DFT results

| Crystal | Symmetry | Case | Functional | Result |
|---|---|---|---|---|
| CsGeTe2 | No. 14 | - | DD-RSH-CAM with spin-orbit coupling | computed excess of the smallest direct bandgap over the fundamental bandgap at the DD-RSH-CAM level 0.07 eV |
| Rh3PbBiS2 | R-3m | - | r2SCAN meta-GGA | formation energy per atom -0.42 eV atom⁻¹ |
| CsLaCuTe3 | No. 63 | - | optB86b-vdW | magnetic moment per atom 0.00 μB per atom |
| Hf2ON2 | No. 165 | - | r2SCAN meta-GGA | volume 12.6 A^3/atom |
| Hf3Si | No. 223 | - | r2SCAN meta-GGA | modulus of rigidity 59 GPa; Young's modulus 151 GPa |
| Lu2ZnS4 | No. 227 | - | G0W0 with the Wannier-Mott model (from r²SCAN) | lowest direct exciton energy (G0W0+BSE) 2.09 eV |
| GeTe4 | No. 122 | - | r²SCAN+rVV10 | formation energy per atom 0.03 eV atom⁻¹ |
| MnCo3 | No. 65 | (130)-oriented surface | r2SCAN meta-GGA | surface energy per unit area 2.55 J/m² |
| Ti3MoC3 | No. 63 | - | r2SCAN meta-GGA | modulus of rigidity 158 GPa; Young's modulus 391 GPa |
| Ga2SeS | No. 160 | - | r2SCAN meta-GGA | volume 24.1 A^3/atom |
| RbInSn3Ge2 | No. 36 | - | HSE06 hybrid DFT | computed VBM–CBM gap 0.15 eV |
| RhPdBeAl5 | P-6m2 | - | r2SCAN meta-GGA | modulus of rigidity 76 GPa; Young's modulus 194 GPa |